DFT results

- hcp Cu (10-10) surface, t<sub>film</sub> = 8.7 Å: DFT-LDA WF 4.96 eV; vs lab value: Cu (Fm-3m): work function 4.8 eV (surface before alkali metal deposition)
- tantalum niobium tungsten sulfide TaNbW<sub>2</sub>S<sub>8</sub>, two-dimensional structure: GGA-PBEsol WF 5.95 eV
- Bi, (11-20)-oriented film, ~9 Å thick: PBE+SOC WF 3.75 eV
- BiSbSTe2, neutral Sb-on-Te antisite (next to 2 Bi and 1 Sb) in a sheet, 20-atom cell: GGA-PBEsol (remark: doubtful) WF 5.28 eV
- hafnium zirconium sulfide Hf<sub>2</sub>ZrS<sub>6</sub>, neutral vacancy on the Hf sublattice (V<sub>Hf</sub>) in a sheet, 36-atom host supercell: GGA-PBEsol (remark: doubtful: the cell's symmetry or starting geometry may have kept it from a lower structure) WF 6.51 eV
- Mn-Fe-Co compound MnFeCo<sub>2</sub> (No. 71), (0 1 0) surface plane, t<sub>film</sub> = 8.1 Å: GGA-PBE WF 4.78 eV
- nickel boride Ni<sub>2</sub>B (No. 140), (1 0 1) surface plane, t<sub>film</sub> = 6.4 Å: GGA-PBEsol WF 4.98 eV
- tetragonal MoGe<sub>2</sub> (1 0 1) surface, t<sub>film</sub> = 9.3 Å: r²SCAN WF 4.91 eV
- CeRh2P2 (P4/nmm), (100) surface, 8.2 Å film: GGA-PBEsol WF 4.01 eV
- IrRuGeSi (1 1 0) surface (No. 99), t<sub>film</sub> = 10.3 Å: r²SCAN WF 4.88 eV
- W-Mo compound W<sub>2</sub>Mo (No. 67), (1 1 0) surface plane, t<sub>film</sub> = 3.8 Å: GGA-PBE WF 4.21 eV
- ω-Zr (0001) surface (No. 191), t<sub>film</sub> = 14.7 Å: GGA-PBE WF 3.38 eV; vs lab value: Zr (P63/mmc): work function 4.2 eV
- Si<sub>2</sub>CGe (11-20) surface (No. 160), t<sub>film</sub> = 7.0 Å: PW91 WF 4.58 eV
- Ag2GeO3 (Pmmn), (100) surface, 4.6 Å film: r²SCAN (remark: doubtful) WF 5.29 eV
- tungsten molybdenum telluride WMoTe<sub>4</sub> (No. 31), two-dimensional structure, 1-layer-thick film: DFT-LDA WF 4.60 eV
- Ru-Ir compound RuIr (No. 166), (11-20) surface plane, t<sub>film</sub> = 5.4 Å: rev-vdW-DF2 WF 5.11 eV